[DFT (r2SCAN)] Nb (niobium) [Im-3m], scandium impurity atoms dissolved (remark: this method missed its lab check on differences between solutes): equilibrium activation enthalpy of vacancy-assisted diffusion, with its most stable site as the zero of energy = 2.96 eV
[PBEsol on r2SCAN geometries] Hf (hafnium) [P6_3/mmc], tin impurity atoms dissolved (remark: the same calculation in r2SCAN missed its lab check on differences between solutes): equilibrium activation enthalpy of vacancy-assisted diffusion, with its most stable site as the zero of energy = 3.17 eV
[RPBE on r2SCAN geometries] Os [P63/mmc], dissolved Cr (remark: the same calculation in r2SCAN missed its lab check on differences between solutes): equilibrium activation enthalpy of vacancy-assisted diffusion, with its most stable site as the zero of energy = 5.93 eV